reduced-density amorphous InGaZnO₄ (ρ = 4.75 g cm⁻³), O atom (bonded to 2 In, 1 Ga and 1 Zn; 3.37 Å from the defect) at an O vacancy holding one H (charge +1; as H on metal; the missing O was bonded to 2 In and 1 Ga; nearest metals Ga at 1.9 Å, In at 2.4 Å, In at 2.9 Å, Zn at 3.3 Å and Zn at 4.0 Å)
functional: r2SCAN meta-GGA
remark: not checked against measurements; a learned potential made the glass; without the cell's charged background, about 0.2 eV higher per unit of positive charge; with the core hole its sign may differ
initial-state O 1s binding-energy shift (relative to its element's mean in the defect-free film): 0.00 eV
initial-state O 1s binding-energy shift (relative to the same atom without the defect): -0.28 eV